DFT results

1. SnY (space group Pnma): r²SCAN formation energy from the elements -0.8 eV/atom
2. PbSr3S4 (space group Pm-3m): HSE06 theoretical Eg (direct) 1.95 eV
3. 2H-CuYO2, temperature: 300: r²SCAN κL along the highest-κ direction at room temperature (r2SCAN, BTE) 26.60 W/(m·K), Tr(κL)/3 of the isotopically pure material at room temperature (BTE, r2SCAN functional) 22.34 W/(m·K), 4-phonon to total scattering rate ratio for heat-carrying modes (phonon BTE, r2SCAN, 300 K) 13 %, r2SCAN BTE mean free path Λ50 at 50% thermal conductivity accumulation at room temperature 187.9 nm
4. BiAl(BO3)2 (space group R-3c): r²SCAN ε∞ 3.91, lowest optical phonon frequency at Γ 80 cm-1, highest zone-centre phonon wavenumber with the longitudinal-optical (LO) correction 1393 cm-1
5. Ag3Pd2Sr (space group Cmmm): r²SCAN formation energy from the elements -0.3 eV/atom
6. Mo2MgCaO8 (space group P-3m1): r²SCAN mean atomic volume 15 Å^3/atom
7. ordered Ba0.5Ca0.5Cl4 (space group C2/m): r2SCAN+rVV10 magnetic moment 0.0 μ_B/atom
8. LaC8 (space group P6/mmm): GGA-PBEsol thermal pressure coefficient at room temperature (PBEsol) 0.94 MPa/K
9. NaScS2 (space group R-3m), temperature: 300, bands: hse06, carriers: holes, doping: 19: strained cells' stresses (r2SCAN) longitudinal elastic constant supplied to AMSET 109 GPa
10. ZnInSbTe (space group Pmn21): r2SCAN+rVV10 with independent particles and HSE06's gap IPA optical dielectric constant 10.15, spread of the absorption onset energy E_onset between polarisations 0.27 eV, photovoltaic efficiency limit for an absorber thickness of 100 nm 16.6 %, absorption coefficient at 589 nm 6.46 per μm
11. thallium pertechnetate (TlTcO4) (space group Pnma): r2SCAN+rVV10 mean atomic volume 17 Å^3/atom
12. MoO3·H2O (space group Cmc21): PET-MAD, harmonic, on a structure that the potential relaxed and DFT didn't lowest zone-center optical phonon frequency (MLIP, imaginary shown as negative) -205 cm-1, highest Γ-point phonon frequency without LO-TO splitting (machine-learning potential) 3642 cm-1, minimum phonon frequency over cell-doubling q-points with a machine-learned interatomic potential (negative values denote imaginary frequencies) -217 cm-1, imaginary soft-mode frequency from an ML potential (most negative value, 0 if none) -217 cm-1, highest phonon frequency from a machine-learned interatomic potential 3652 cm-1
13. KY(CO3)2 (space group P312): r²SCAN maximum electromechanical coupling coefficient k_t² 0.0 %, maximum longitudinal piezoelectric coefficient d33 0.1 pC/N, maximum longitudinal piezoelectric constant e33 0.02 C m⁻², maximum piezoelectric voltage constant g33 1.0 mV m/N, hydrostatic piezoelectric strain constant 0.0 pC/N, largest shear component of the piezoelectric tensor dij 7.5 pC/N
14. CaBF5 (space group C2/c): r²SCAN ε∞ 1.81
15. LiYF4 (space group P4/nbm): r²SCAN mass density 4.06 g/cm³, energy above the convex hull of competing phases 17 meV atom⁻¹, cohesive energy (E_coh) 5.58 eV/atom [expt.: LiYF4 (scheelite, I41/a): density = 3.99 g/cm³ (300 K)]
16. HfSiS (space group P4/nmm): r²SCAN mass density 7.94 g/cm³, energy above the convex hull of competing phases -74 meV atom⁻¹, cohesive energy (E_coh) 5.92 eV/atom, density of states at the Fermi level 0.12 per eV per atom